* unpassivated a-HfO₂ slab without adsorbates, reaction Ru(tmm)(CO)3 → Ru(tmm)(CO)2* + CO (Ru(tmm)(CO)3 = tricarbonyl(trimethylenemethane)ruthenium), 1.19 nm² cell: rev-vdW-DF2//r²SCAN+rVV10 (remark: not checked against measurements; one patch of a glass that a learned potential made) energy of the adsorbed products relative to the separated reactants -0.18 eV, overall reaction energy, separated reactants to separated products 0.04 eV
* Si(100)-(2×1), with one NH2 and one H on each dimer, and every NH2 on the same side of the row, reaction [C4H9S]* + MoO2Cl2 → Cl* + [C4H9S]MoO2Cl at a full inhibitor layer of butanethiol (bound by BuSH + NH2* → C4H9S* + NH3; 3.4 per nm²), 1.18 nm² cell: r²SCAN+rVV10 (remark: not checked against measurements) energy of the adsorbed products relative to the separated reactants -0.53 eV, overall reaction energy, separated reactants to separated products 0.22 eV
* a-Si₃N₄ with 4.3 NH₂/nm² and 4.3 NH/nm², reaction [C9H21NO3Si]H* + HfCl4 → [C9H21NO3Si]HfCl3* + HCl at a full inhibitor layer of (3-aminopropyl)triethoxysilane (bound by APTES → SiC9H22NO3* + H*; 1.7 per nm²), 1.16 nm² cell: rev-vdW-DF2//r²SCAN+rVV10 (remark: not checked against measurements; its edge-sharing tetrahedra may be unusually reactive; one patch of a glass that a learned potential made; the reference layer relaxed to a lower form; the slab has a lower form) overall reaction energy, separated reactants to separated products 0.16 eV
* amorphous Al2O3 with 7.2 OH per nm², reaction C11H19O2* + H2 → Hthd + H* at a full inhibitor layer of 2,2,6,6-tetramethyl-3,5-heptanedione (enol) (bound by Hthd + OH* → C11H19O2* + H2O; 1.8 per nm²), 1.11 nm² cell: rev-vdW-DF2//r²SCAN+rVV10 (remark: r2SCAN+rVV10 missed its lab check on layers' densities and losses; one patch of a glass that a learned potential made; the slab has a lower form) energy of the adsorbed products relative to the separated reactants 1.79 eV, overall reaction energy, separated reactants to separated products 2.27 eV, reaction energy for desorption of the gaseous product 0.47 eV
* clean copper (111) surface, reaction Ru(EtCp)2 → Ru(EtCp)* + EtCp* (Ru(EtCp)2 = bis(ethylcyclopentadienyl)ruthenium) at a full inhibitor layer of 1,2,4-triazole (bound by triazole → C2H2N3* + ½ H2; 5.4 per nm²), less one molecule per cell,, 1.48 nm² cell: r²SCAN+rVV10 (remark: not checked against measurements; a product has no bond to the surface, and might desorb; the inhibitors move aside, over an unknown barrier) energy of the adsorbed products relative to the separated reactants 0.99 eV
* methylated amorphous SiO2 (a model of SiOCH), with 2.8 Si-CH3 and 1.4 OH per nm², carrying the product of O-H* + Mo(PhEt)2 → O-Mo(PhEt)(PhEt·H)*, reaction Mo(PhEt)(PhEt·H)* + H2 → MoH(PhEt)(PhEt·H)* + H* (with that H on an atom that held the fragment), 1.45 nm² cell: rev-vdW-DF2//r²SCAN+rVV10 (remark: not checked against measurements; a product has no bond to the surface, and might desorb; one patch of a glass that a learned potential made; other bonds change too; the precursor's own reaction is doubtful; the slab may have a lower form) energy of the adsorbed products relative to the separated reactants -0.20 eV
* bare cubic TaN(100), distorted, reaction HfCl4 → HfCl4* (between the inhibitors) at a full inhibitor layer of 3-hexyne (bound by hexyne → C6H9* + ½ H2; 3.2 per nm²), less one molecule per cell,, 1.54 nm² cell: optB88-vdW//r²SCAN+rVV10 (remark: not checked against measurements; its electronic state is in doubt; the ideal slab's distortion is peculiar to this cell) energy of the adsorbed products relative to the separated reactants -3.01 eV
* clean tungsten (110) surface, reaction MoCl5 → MoCl5* (between the inhibitors) at a full inhibitor layer of pinacolborane (bound by HBpin → BC6H12O2* + ½ H2; 2.7 per nm²), 1.48 nm² cell: r²SCAN+rVV10 (remark: not checked against measurements; the inhibitors move aside, over an unknown barrier) energy of the adsorbed products relative to the separated reactants -3.41 eV
* clean molybdenum (110) surface, reaction WCl5 → WCl* + Cl* + Cl* + Cl* + Cl*, 1.12 nm² cell: optB88-vdW//r²SCAN+rVV10 (remark: not checked against measurements) energy of the adsorbed products relative to the separated reactants -7.73 eV
* clean ruthenium (0001) surface, reaction MoO2Cl2 → MoO2Cl* + Cl* at a full inhibitor layer of butanal (bound by butanal → C4H7O* + ½ H2; 3.8 per nm²), 1.57 nm² cell: optB88-vdW//r²SCAN+rVV10 (remark: not checked against measurements) energy of the adsorbed products relative to the separated reactants -1.46 eV
* amorphous MoO₃ with 4.1 OH/nm² (model of the native oxide on Mo), reaction MoCl5 → MoCl4* + Cl* at a full inhibitor layer of acetic acid (bound by AcOH + OH* → C2H3O2* + H2O; 4.1 per nm²), 1.46 nm² cell: rev-vdW-DF2//r²SCAN+rVV10 (remark: not checked against measurements; a product has no bond to the surface, and might desorb; a structure isn't fully relaxed; may be too low, as electrons probably enter the slab's coarsely sampled conduction band; one patch of a glass that a learned potential made; the reference layer relaxed to a lower form) energy of the adsorbed products relative to the separated reactants -1.40 eV
* clean TiN(100) surface, reaction MoCl5 → MoCl4* + Cl* at a full inhibitor layer of p-toluidine (bound by toluidine → C7H8N* + ½ H2; 5.6 per nm²), less one molecule per cell,, 1.78 nm² cell: optB88-vdW//r²SCAN+rVV10 (remark: not checked against measurements) energy of the adsorbed products relative to the separated reactants 0.18 eV
* clean cobalt (0001) surface, reaction RuCp2 → Ru(C5H5)* + C5H5* (RuCp2 = bis(cyclopentadienyl)ruthenium), 0.84 nm² cell: r²SCAN+rVV10 (remark: not checked against measurements) energy of the adsorbed products relative to the separated reactants -1.98 eV
* clean TiC(100) surface, reaction [C4H9S]* + Hf(NMe2)4 → NMe2* + [C4H9S]Hf(NMe2)3 (Hf(NMe2)4 = tetrakis(dimethylamido)hafnium) at a full inhibitor layer of butanethiol (bound by BuSH → C4H9S* + H*; 2.5 per nm²), less one molecule per cell,, 1.21 nm² cell: r²SCAN+rVV10 (remark: not checked against measurements) energy of the adsorbed products relative to the separated reactants -0.87 eV
* hydroxylated m-ZrO₂(1̄11) with 4.5 bridging OH/nm², reaction MoO2(acac)2 → MoO2(acac)* + acac* (MoO2(acac)2 = bis(acetylacetonato)dioxomolybdenum), 1.33 nm² cell: HSE06-D3(BJ)//r²SCAN+rVV10 (remark: not checked against measurements; other bonds change too) reaction energy before product desorption, relative to the separated reactants, with the surface annealed -3.51 eV
* OH-terminated a-WO₃ (4.1 OH/nm²) as a model for tungsten native oxide, reaction O-H* + Hf(NMe2)4 → O-Hf(NMe2)3* + HNMe2 (Hf(NMe2)4 = tetrakis(dimethylamido)hafnium) at a full inhibitor layer of butylphosphonic acid (bound by BuPO3H2 + OH* → PC4H10O3* + H2O; 1.4 per nm²), less one molecule per cell,, 1.46 nm² cell: r²SCAN+rVV10 (remark: not checked against measurements; may be too low, as electrons probably enter the slab's coarsely sampled conduction band; one patch of a glass that a learned potential made) energy of the adsorbed products relative to the separated reactants -2.45 eV, overall reaction energy, separated reactants to separated products -1.85 eV
* amorphous Ta2O5 with 4.7 OH per nm², carrying the product of O-H* + Ru(acac)3 → O-Ru(acac)2* + Hacac, reaction Ru(acac)2* + H2 → RuH(acac)* + Hacac, 1.27 nm² cell: r²SCAN+rVV10 (remark: not checked against measurements; a structure isn't fully relaxed; one patch of a glass that a learned potential made; the slab has a lower form) energy of the adsorbed products relative to the separated reactants 0.57 eV, overall reaction energy, separated reactants to separated products 1.27 eV
* non-crystalline RuO₂ skin on Ru(0001) carrying 3.8 OH groups per nm² (native oxide of ruthenium, modelled), reaction O-H* + Ru(chd)(CO)3 → O-Ru(CO)3(chd·H)* (Ru(chd)(CO)3 = tricarbonyl(1,3-cyclohexadiene)ruthenium), 1.57 nm² cell: RPBE//r²SCAN+rVV10 (remark: not checked against measurements; its electronic state is in doubt; one patch of a glass that a learned potential made; other bonds change too) energy of the adsorbed products relative to the separated reactants 1.17 eV
* Si0.5Ge0.5(100), with OH on each dimer's Si and H on its Ge, on alternate sides of the row, reaction O-H* + MoF6 → O-MoF5* + HF, 1.22 nm² cell: optB88-vdW//r²SCAN+rVV10 (remark: not checked against measurements; one random arrangement of the alloy) energy of the adsorbed products relative to the separated reactants -1.40 eV, overall reaction energy, separated reactants to separated products -1.01 eV, reaction energy for desorption of the gaseous product 0.39 eV
* H-terminated Ge(100)-(2×1), one H per surface dimer atom, reaction Ge-H* + HfCl4 → Ge-Cl* + HfHCl3, 1.28 nm² cell: ωB97M-V//r²SCAN+rVV10 (remark: not checked against measurements) energy of the adsorbed products relative to the separated reactants 0.42 eV, overall reaction energy, separated reactants to separated products 1.25 eV, reaction energy for desorption of the gaseous product 0.84 eV